1. a free-standing (001) film of 6 cation layers cut from tetragonal (P42/nmc) ZrO2, indexed on a 3.6 × 3.6 × 5.2 Å cell, with 1 H2O taken up on each face per 26 Å² cell: r2SCAN+rVV10 (remark: not checked against measurements; the film left that phase as it relaxed, and what it became depends on the search) surface excess stress per side of the slab, parallel to the 5.08 Å cell axis (negative if compressive) -0.62 N/m, excess stress per surface transverse to the 5.08 Å cell edge (positive values tensile) 0.26 N/m, magnitude of the excess stress σ_xy per face (x along the 5.08 Å cell edge) 1.63 N/m